We ran MACE-MPA-0 (machine-learned potential) on CuAgGe4P6 (Cm) and found that its energy of formation is 0.0 eV per atom.
When RbMg4P2As (P4/mmm) is calculated with PET-OMat-S (machine-learned potential), the bulk modulus is 28 GPa.
When VSnO2 (R-3m) is calculated with SevenNet-l3i5 (machine-learned potential), the lowest optical phonon at the zone centre (negative if imaginary) is 59.03 cm⁻¹.
When MgTl2Se4 (R-3m) is calculated with HSE06+D3(BJ) (remark: without LO-TO splitting), the top optical phonon is 268 cm⁻¹.
When Fr2Tl2I3Br (Pm) is calculated with HSE06, the volume is 51 Å³ per atom.
We ran N12 on Cs2KNaOI2 (Immm) (under biaxial strain of +2.4% in the (001) plane, other dimensions fixed) and found that its mean electronic relative permittivity is 3.028 and its long-wavelength refractive index (mean over directions) is 1.740.
We ran vdW-DF3-opt1 on ordered Cs1.5Rb0.5Te (P-4m2) (ε_biax = -1.5% in the (001) plane) (remark: without LO-TO splitting) and found that its top optical phonon is 87 cm⁻¹.
We ran PBEsol on lithium aluminum disulfide (P-3m1) and found that its hole mass (harmonic mean over directions) is 0.653 m_e, its shear modulus (Hill average) is 43.57 GPa, its Young's modulus (Hill average) is 107.1 GPa, its elastic constant C11 is 162.2 GPa and its elastic constant C12 is 50.04 GPa.